Simulation summary

Compound; Method; Fraction of exact exchange satisfying Koopmans' condition [%]; Level of the hole's orbital when empty less that when filled, in HSE06 [eV]
monoclinic gallia; HSE06's form; 35.5; -0.98